Calculated properties

According to LDA, Mg₃ZnO₄ (P-43m) (remark: doubtful: it includes the strain energy of another functional's geometry) has an energy of mixing from ZnO and MgO in the F-43m structure of -9.964 meV/atom.